Simulation summary

| Formula | Space group | System | Functional | Remark | Result |
|---|---|---|---|---|---|
| 2D heterostructure MoSi<sub>2</sub>N<sub>4</sub>/phosphorene | - | - | HSE06 with r2SCAN's spin-orbit shift | - | computed bandgap of the bottom layer 1.55 eV; computed bandgap of the top layer 2.40 eV |
| ZnIn2SnO6 | Ibca | partner: Ag(111) | a learned potential, on a structure that it relaxed and DFT didn't | - | interfacial work of adhesion to (111)-oriented silver, with both relaxation and energies from an ML potential rather than DFT 0.91 J m⁻²; W<sub>ad</sub>/W<sub>coh</sub> with Ag(111) (MLIP energies and geometry, not DFT-relaxed) 0.37; ML-potential excess energy per unit area of the interface with Ag(111) (relaxed with the same potential only, not with DFT) 1.49 J m⁻² |
| apatite Ca<sub>5</sub>P<sub>3</sub>O<sub>12</sub>F(0001) with a monoclinic Ga<sub>4</sub>GeO<sub>8</sub>(20-1) overlayer | - | - | r2SCAN+rVV10 with HSE06 band edges | - | valence band offset (film relative to the substrate) -0.855 eV; conduction band offset (film relative to the substrate) -4.15 eV |
| cubic ZrO<sub>2</sub>(111) with a monoclinic SrSiO<sub>3</sub>(10-1) overlayer | - | - | r2SCAN+rVV10 with HSE06 band edges | - | valence band offset (film relative to the substrate) -1.23 eV; conduction band offset (film relative to the substrate) 0.234 eV |
| cubic Li<sub>2</sub>AgSb(100) with an orthorhombic YF<sub>3</sub>(010) overlayer, lattice match 2 | - | - | r2SCAN+rVV10 with HSE06 band edges | - | valence band offset (film relative to the substrate) -8.21 eV; conduction band offset (film relative to the substrate) 1.44 eV |
| P-6m2 WN(0001) on I-42m Zr3GeO8(101) | - | - | r2SCAN+rVV10 with HSE06 band edges | this method failed a lab check: a barrier's change between two metals on one substrate | n-type Schottky barrier 1.57 eV; p-type Schottky barrier 4.14 eV |
| tetragonal AlInP<sub>2</sub>(112) [zincblende (110)] with a rhombohedral MoS<sub>2</sub>(0001) overlayer | - | - | r2SCAN+rVV10 with HSE06 band edges | - | valence band offset (film relative to the substrate) 0.0825 eV; conduction band offset (film relative to the substrate) -0.694 eV |
| InSe(0001) [P-6m2] on monoclinic SrAl<sub>4</sub>O<sub>7</sub>(100) | - | - | r2SCAN+rVV10 | - | interfacial work of separation 0.298 J m⁻²; minimum distance across the interface d<sub>min</sub> 2.93 Å; interface dipole 0.231 eV |